Within GGA-PBE, the (001) surface of ZrTiO4 in P2/c (10.3 Å film) is found to have a γ_surf of 0.95 J/m2.

Within GGA-PBE, a (100)-oriented surface of InGa2Al3Sb6 in C2 (film 6.7 angstroms in thickness) is found to have a γ_surf of 0.52 J/m2.

The (010) surface of Na2S in Pnma (10.8 Å film) was studied in DFT-LDA (remark: doubtful: it includes the strain energy of another functional's geometry), where its γ_surf equals 0.56 J/m2.

A (100)-oriented surface of β-Ga2O3 (film 6.0 angstroms in thickness) was studied in PBEsol+D3(BJ) (remark: doubtful: it includes the strain energy of another functional's geometry), where its γ_surf equals 0.97 J/m2.

Within RPBE, the (100) surface of rutile VO2 in P42/mnm (4.5 Å film) (remark: doubtful: it includes the strain energy of another functional's geometry) is found to have a γ_surf of 0.42 J/m2.

A (001)-oriented surface of InGaAlN3 in P21 (film 9.8 angstroms in thickness) was studied in r2SCAN meta-GGA (remark: doubtful: it includes the strain energy of another functional's geometry), where its γ_surf equals 2.13 J/m2.

A (100)-oriented surface of ScBS3 in I-4m2 (film 3.4 angstroms in thickness) was studied in GGA-PBE (remark: doubtful: it includes the strain energy of another functional's geometry), where its γ_surf equals 0.35 J/m2.

Within PET-OMat-S (machine-learned potential), a (010)-oriented surface of WMo in Cmme (film 8.9 angstroms in thickness) is found to have a γ_surf of 2.99 J/m2.

Within r2SCAN meta-GGA, a (010)-oriented surface of Pt2GeSi in P21/m (film 7.3 angstroms in thickness) is found to have a γ_surf of 1.38 J/m2.

The (11-20) surface of HfZrN2 in P-6m2 (9.5 Å film) was studied in DFT-LDA (remark: doubtful: it includes the strain energy of another functional's geometry), where its γ_surf equals 3.08 J/m2.

Within r2SCAN meta-GGA, the (100) surface of Pd4S in P-421c (7.7 Å film) (remark: doubtful: it includes the strain energy of another functional's geometry) is found to have a γ_surf of 1.38 J/m2.

Within r2SCAN meta-GGA, a (110)-oriented surface of SiSe2 in I-42d (film 6.0 angstroms in thickness) (remark: doubtful: it includes the strain energy of another functional's geometry) is found to have a γ_surf of 0.53 J/m2.